First-principles data

Within PET-MAD-S 1.6 (machine-learned potential), ordered Zr0.5Ti0.5Si (space group Pmn2_1) (remark: without LO-TO splitting) is found to have an ω_max(Γ) of 417 cm^-1.

Within DFT-PBEsol, Ni6BAs2 (space group P-62m) (with the lattice vectors of Ni6BSi2) is found to have a computed energy gap of 0.00 eV.

HfZrO4 (space group P-4m2) (-2% uniaxial strain along [001]) was studied in DFT-PBEsol, where its lattice parameter a equals 3.577 angstrom, its unit-cell edge length c equals 5.051 angstrom, its theoretical density equals 8.572 g/cm^3, its average nearest-neighbor distance ⟨d_NN⟩ equals 2.076 angstrom, its minimum first-shell distance around O equals 2.070 angstrom and its longest center-to-vertex distance in the O coordination polyhedron equals 2.081 angstrom.

Pd8Ta3Si (space group P-6m2) was studied in DFT-r2SCAN, where its theoretical density equals 12.67 g/cm^3, its average nearest-neighbor distance ⟨d_NN⟩ equals 2.613 angstrom, its lattice parameter a equals 4.459 angstrom, its unit-cell edge length c equals 10.82 angstrom and its mean distance between the Ta site and its first-shell neighbors equals 2.755 angstrom.

Within DFT-PBEsol, high-pressure rhombohedral KO3Cl is found to have a wavenumber of the lowest-lying optical phonon at the Brillouin zone centre (negative if imaginary) of 97.35 cm^-1, a mean electronic dielectric constant ε_∞ of 2.480, a polarization-averaged long-wavelength refractive index of 1.575 and a birefringence Δn (n_e − n_o) of -0.125. In the lab, KO3Cl (P21/m) shows a size of the birefringence of 0.115 (at 589 nm). In the lab, KO3Cl (monoclinic, P21/m) shows a refractive index of 1.409 (at 589 nm, lower of two listed indices).

Within DFT-PBE, IrPt2PdSi4 (space group Pm) (under uniaxial strain of +3% in the [001] direction) is found to have a lattice parameter a of 5.544 angstrom, a lattice constant b of 3.523 angstrom, a unit-cell edge length c of 6.218 angstrom, a theoretical density of 10.95 g/cm^3, an average nearest-neighbor distance ⟨d_NN⟩ of 2.432 angstrom and a minimum first-shell distance around Ir of 2.425 angstrom.

Within HSE06+D3(BJ), cubic GaP is found to have a computed E_g^dir of 2.884 eV. As measured, it has a smallest direct gap of 2.78 eV (zincblende, 300 K, at zone centre).

Ta2Co5Ga2Ge3 (space group Cmcm) was studied in DFT-PBE, where its formation energy per atom equals -0.04 eV atom⁻¹.

Within HSE03, a sheet of ZrSSe (remark: doubtful) is found to have an ionization potential (IP) of 6.20 eV.

Within DFT-PBEsol, NiAg3In8 (space group C2) (-1% uniaxial strain along [001]) is found to have a longest center-to-vertex distance in the In coordination polyhedron of 3.739 angstrom and an average Poisson strain of 0.420 %.

Within PET-MAD-S 1.6 (machine-learned potential), ordered Cd0.5Zn0.5Se0.75Te0.25 (space group Pmm2) (+1.2% [001]/[010] shear strain) (remark: without LO-TO splitting) is found to have an ω_max(Γ) of 206 cm^-1.

Ca6ZnCoTi2O12 (space group R32) was studied in rigid-ion Morse (force field), where its average volume per atom equals 12.1 Å3/atom.

Within DFT-HSE06, PbZnSeTe (space group Pmm2) (remark: doubtful: so small a gap may close between the k-points) is found to have a computed energy gap of 0.08 eV.

Within GFN1-xTB (tight binding), Ag7Cd (space group Cmmm) (biaxially strained by +1% in the (010) plane) is found to have an average volume per atom of 18.9 Å3/atom.

GaAl2PAs2 (space group P3m1) (biaxially strained by +1% in the (0001) plane) was studied in DFT-PBEsol, where its average volume per atom equals 22.3 Å3/atom.

TaMoSe4 (space group P2/m) was studied in DFT (LDA), where its formation energy per atom equals -0.63 eV atom⁻¹.